Calculated properties

[GGA-PBE] NbWO4 (Cmmm), (010)-oriented surface, 7.1 Å slab: DOS within ~0.2 eV of EF = 0.476 states/eV per atom